Calculated properties

## Ba2SrTi3O9 (P4/mmm, #123), -1.5% [100] uniaxial strain
GGA-PBEsol results
energy relative to the unstrained cell: 2.596 meV/atom
uniaxial stress, positive in tension: -4.382 GPa

## ordered Hf0.75Zr0.25O2 (Amm2, #38), +3% [001] uniaxial strain
GGA-PBEsol results
energy relative to the unstrained cell: 8.254 meV/atom
uniaxial stress, positive in tension: 8.083 GPa

## NiAu2O4 (I41/a), -0.5% biaxial strain in the (001) plane
MACE-MPA-0 (machine-learned potential) results
remark: doubtful: it relaxed to a cell whose proportions differ from the given one's by over 8%
energy relative to the unstrained cell: 0.484 meV/atom
mean in-plane stress, positive in tension: -1.293 GPa

## GaAl4As5 (R3m), +3.6% biaxial strain in the (0001) plane
GFN1-xTB (tight binding) results
energy relative to the unstrained cell: 20.68 meV/atom
mean in-plane stress, positive in tension: 3.911 GPa

## ordered PbSe0.5Te0.5 (P4/mmm, #123), +0.75% [110] uniaxial strain
GFN1-xTB (tight binding) results
energy relative to the unstrained cell: 1.469 meV/atom
uniaxial stress, positive in tension: 2.164 GPa

## ordered Mg0.5Zn0.5O (R-3m, #166), under biaxial strain of -4.5% in the (0001) plane, other dimensions fixed
rigid-ion Morse (force field) results
energy relative to the unstrained cell: 58.32 meV/atom
mean in-plane stress, positive in tension: -25.04 GPa

## In2BAlN4 (I-4, #82), -2% (001) biaxial strain
PBE+D4 results
energy relative to the unstrained cell: 7.140 meV/atom
mean in-plane stress, positive in tension: -5.241 GPa

## CoCu (P-6m2, #187), -1% [11-20] uniaxial strain
MEAM (force field) results
energy relative to the unstrained cell: 0.746 meV/atom
uniaxial stress, positive in tension: -2.066 GPa

## CdZn3S3Se (R3m, #160), under biaxial strain of +3% in the (0001) plane, other dimensions fixed
Stillinger-Weber (force field) results
energy relative to the unstrained cell: 20.84 meV/atom
mean in-plane stress, positive in tension: 4.785 GPa

## cubic ZnTe, +2% (001) biaxial strain
bond-order (force field) results
energy relative to the unstrained cell: 4.161 meV/atom
mean in-plane stress, positive in tension: 1.156 GPa

## YScTa2O8 (P2, #3), -0.75% (010) biaxial strain
r²SCAN results
energy relative to the unstrained cell: 1.594 meV/atom
mean in-plane stress, positive in tension: -2.552 GPa

## KNaAl2Te4 (I422, #97), +1.5% [001] uniaxial strain
PET-OMAD-S (machine-learned potential) results
energy relative to the unstrained cell: 1.368 meV/atom
uniaxial stress, positive in tension: 0.968 GPa

## SnAl2GeO6 (R3, #146), +2.4% (0001) biaxial strain
GGA-PBEsol results
energy relative to the unstrained cell: 14.35 meV/atom
mean in-plane stress, positive in tension: 9.358 GPa

## Ag3Al5 (Amm2, #38), +1.5% [001] uniaxial strain
GGA-PBEsol results
remark: doubtful
energy relative to the unstrained cell: 0.833 meV/atom

## SnSi2Ge3 (Imm2, #44), -2.4% (001) biaxial strain
GFN1-xTB (tight binding) results
energy relative to the unstrained cell: 9.463 meV/atom
mean in-plane stress, positive in tension: -2.641 GPa

## 21R-SiC, +3% [0001] uniaxial strain
Tersoff (force field) results
energy relative to the unstrained cell: 15.09 meV/atom
uniaxial stress, positive in tension: 15.70 GPa

## MnFeNi6 (P4/mmm, #123), -0.8% (001) biaxial strain
MEAM (force field) results
energy relative to the unstrained cell: 1.145 meV/atom
mean in-plane stress, positive in tension: -2.065 GPa

## V6GaGe (Pm-3, #200), +1% (001) biaxial strain
MACE-MPA-0 (machine-learned potential) results
energy relative to the unstrained cell: 1.192 meV/atom
mean in-plane stress, positive in tension: 1.540 GPa

## VSnS4, ultrathin sheet, in-plane strain: +1%, biaxial
PET-OMat-S (machine-learned potential) results
energy relative to the unstrained cell: 1.855 meV/atom
mean in-plane stress, positive in tension: 0.797 N/m

## β-V2H (C2/m, #12), +2% (001) biaxial strain
PET-OMAD-S (machine-learned potential) results
energy relative to the unstrained cell: 5.280 meV/atom
mean in-plane stress, positive in tension: 4.594 GPa

## MgSc2V2Cd (Cmmm, #65), +1.6% (001) biaxial strain
MACE-MPA-0 (machine-learned potential) results
energy relative to the unstrained cell: 2.397 meV/atom
mean in-plane stress, positive in tension: 1.174 GPa

## Ir11Ni (P-6m2, #187), -1.2% [1-100] uniaxial strain
GGA-PBE results
remark: doubtful
energy relative to the unstrained cell: 3.168 meV/atom

## Co2AgAu (P-6m2), +1.5% uniaxial strain along [1-100]
EAM (force field) results
energy relative to the unstrained cell: 1.289 meV/atom
uniaxial stress, positive in tension: 1.935 GPa

## Ga2AlN3 (Cm), -0.75% biaxial strain in the (001) plane
MACE-MPA-0 (machine-learned potential) results
energy relative to the unstrained cell: 1.299 meV/atom
mean in-plane stress, positive in tension: -2.466 GPa

## C15 KBi2, under biaxial strain of +3.6% in the (001) plane, other dimensions fixed
GGA-PBEsol results
remark: doubtful: the k-mesh, or the interpolation on it, may be too coarse
energy relative to the unstrained cell: 17.21 meV/atom
mean in-plane stress, positive in tension: 2.063 GPa

## Sn3SiGe2 (Imm2, #44), +1% (001) biaxial strain
DFT-LDA results
energy relative to the unstrained cell: 1.643 meV/atom
mean in-plane stress, positive in tension: 0.963 GPa

## HfV2H4 (I41/a), -1% biaxial strain in the (001) plane
PET-OMat-S (machine-learned potential) results
energy relative to the unstrained cell: 1.321 meV/atom
mean in-plane stress, positive in tension: -2.607 GPa

## LaRhGe3 (I4mm, #107), +3% (110) biaxial strain
MACE-MPA-0 (machine-learned potential) results
energy relative to the unstrained cell: 17.32 meV/atom
mean in-plane stress, positive in tension: 4.446 GPa

## PbFCl-type SrFCl, +1.2% (001) biaxial strain
GGA-PBE results
energy relative to the unstrained cell: 1.145 meV/atom
mean in-plane stress, positive in tension: 0.727 GPa

## fcc Ag, -2% [001] uniaxial strain
EAM (force field) results
energy relative to the unstrained cell: 1.088 meV/atom
uniaxial stress, positive in tension: -0.975 GPa

## TiNI, ultrathin sheet, uniaxially strained by +4% along a shortest lattice vector
GGA-PBEsol results
energy relative to the unstrained cell: 13.90 meV/atom
uniaxial stress, positive in tension: 4.635 N/m

## In2GaSe3, ultrathin sheet, uniaxially strained by +0.5% along a shortest lattice vector
GGA-PBEsol results
energy relative to the unstrained cell: 0.123 meV/atom
uniaxial stress, positive in tension: 0.276 N/m